Simulation summary

r2SCAN+rVV10 gives a Pca2_1 HfO2 (001) slab in vacuum (8 cation layers) (polar c axis, OH⁻ groups added to the positive face and H⁺ ions to the negative face, 1 of each per 26 Å² surface cell) (remark: not checked against measurements) an effective coordination number CN_eff for cation plane 1, starting from the surface with positive polarization charge of 5.6, an effective coordination number CN_eff for cation plane 2, starting from the surface with positive polarization charge of 6.8, an effective coordination number CN_eff for cation plane 3, starting from the surface with positive polarization charge of 6.8, an effective coordination number CN_eff for cation plane 4, starting from the surface with positive polarization charge of 6.8, an effective coordination number CN_eff for cation plane 5, starting from the surface with positive polarization charge of 6.8 and an effective coordination number CN_eff for cation plane 6, starting from the surface with positive polarization charge of 6.8.
r2SCAN+rVV10 predicts that a freestanding (101)-oriented tetragonal ZrO2 (P42/nmc) thin film with a thickness of 5 cation layers (indexed in a 3.6 × 3.6 × 5.2 Å basis, double-sided HF adsorption, 1 per side per 45 Å² cell) (remark: not checked against measurements) has an effective CN in cation plane 1, numbered from the surface inward and averaged over both faces of 5.9, an effective CN in cation plane 2, numbered from the surface inward and averaged over both faces of 6.7 and an effective CN in cation plane 3, numbered from the surface inward and averaged over both faces of 6.7.